Calculated properties

hydroxylated α-quartz SiO2(0001) (9.7 geminal OH/nm²), surface O atom (bonded to H and Si, and to Si of the adsorbate; donating an H bond to O; 0.1 Å below the adsorbate-free surface's top heavy atom) beside intact adsorbed SiF2, adsorbed at an areal density of 0.70/nm² by r²SCAN+rVV10 => O–H bond length 1.01 Å, O–Si bond length 1.65 Å, length of the O-Si bond to the adsorbed species 2.04 Å, H···A contact length of the donated hydrogen bond (A = O) 1.61 Å